DFT results

Within r2SCAN+rVV10, Ca₆PtRh in Amm2, orthorhombic is found to have an enthalpy of formation of -0.43 eV/atom.
LaHP₂O₇·3H₂O in Aea2, orthorhombic was studied in r2SCAN+rVV10, where its enthalpy of formation equals -1.97 eV/atom.
Within r2SCAN+rVV10, a random alloy of Sn0.733Y0.267Te in Fm-3m (remark: The cell didn't keep the structure that is given, since its atoms moved up to 1.8 Å from their sites and it was strained by 9%, so its values are those of a distorted form) is found to have an enthalpy of formation of -0.62 eV/atom.
Within r²SCAN, Heusler Cu₂InSc is found to have an enthalpy of formation of -0.36 eV/atom.
Within r2SCAN+rVV10, Sr3Ga2 in I4/mmm is found to have an enthalpy of formation of -0.35 eV/atom.
Within r²SCAN, a substitutionally disordered alloy of Sr₁.₁Ba₁.₉V₂O₈ in R3̄m, rhombohedral is found to have an enthalpy of formation of -3.13 eV/atom.
Within r²SCAN, a substitutionally disordered alloy of Nb₀.₂₅Ta₀.₇₅Al₃ in I4/mmm, tetragonal is found to have an enthalpy of formation of -0.40 eV/atom.
C₃CrSc₂ in Pbam, orthorhombic was studied in r²SCAN, where its enthalpy of formation equals -0.48 eV/atom.
Within r²SCAN, a substitutionally disordered alloy of Fe₀.₅Mo₀.₅ in Im3̄m, cubic is found to have an enthalpy of formation of 0.15 eV/atom.
Within r2SCAN+rVV10, Gd2SnI2 in P-3m1 is found to have an enthalpy of formation of -1.28 eV/atom.
A substitutionally disordered alloy of In₂O₂.₉₃₈Se₀.₀₆₂ in Ia3̄, cubic was studied in r²SCAN, where its enthalpy of formation equals -1.80 eV/atom.
Within r2SCAN+rVV10, sulvanite-type Cu₃NbTe₄ is found to have an enthalpy of formation of -0.33 eV/atom.